{"compound": "calcium tartrate", "space_group": "#20", "method": "r2SCAN meta-GGA", "highest phonon frequency ω_max [1/cm]": 3321, "highest zone-center longitudinal optical phonon frequency [1/cm]": 3321, "mean phonon frequency [1/cm]": 922, "Debye temp. (from avg. phonon frequency) [K]": 1769, "largest phonon band gap [1/cm]": 1346, "vibrational energy at 0 K [meV atom⁻¹]": 171.5}
{"compound": "vanadium(III) sulfide", "space_group": "#2", "method": "r2SCAN meta-GGA", "highest phonon frequency ω_max [1/cm]": 387, "mean phonon frequency [1/cm]": 242, "Debye temp. (from avg. phonon frequency) [K]": 464, "largest phonon band gap [1/cm]": 9, "vibrational energy at 0 K [meV atom⁻¹]": 45.0, "specific isochoric heat capacity c_v at T = 298 K [J/(g K)]": 0.556}
{"compound": "Cu2Al2Te3Se", "space_group": "#5", "method": "r2SCAN+rVV10", "highest phonon frequency ω_max [1/cm]": 354, "highest zone-center longitudinal optical phonon frequency [1/cm]": 352, "mean phonon frequency [1/cm]": 167, "Debye temp. (from avg. phonon frequency) [K]": 320, "largest phonon band gap [1/cm]": 101, "vibrational energy at 0 K [meV atom⁻¹]": 31.0}
{"compound": "LiCaAs", "space_group": "#62", "method": "r2SCAN meta-GGA", "highest phonon frequency ω_max [1/cm]": 402, "highest zone-center longitudinal optical phonon frequency [1/cm]": 391, "mean phonon frequency [1/cm]": 214, "Debye temp. (from avg. phonon frequency) [K]": 410, "largest phonon band gap [1/cm]": 43, "vibrational energy at 0 K [meV atom⁻¹]": 39.8}